- Ga3N5Sr3 (P-1): an optimally tuned hybrid with spin-orbit coupling computed E_g 2.73 eV
- ClFHTl (Ima2): HSE computed E_g 3.78 eV
- AgLa2OP2 (C2/m): HSE computed E_g 0.60 eV
- Ba5SbI4 (I4/m): r2SCAN+rVV10 computed E_g 0.00 eV
- AsCa2NZn (Imma): HSE computed E_g 0.00 eV
- GeLiMg (F-43m): r²SCAN computed E_g 0.00 eV
- MgO11Ti5 (Cmc21): HSE computed E_g 3.99 eV
- MnSe4Zn3 (P-43m): HSE computed E_g 2.46 eV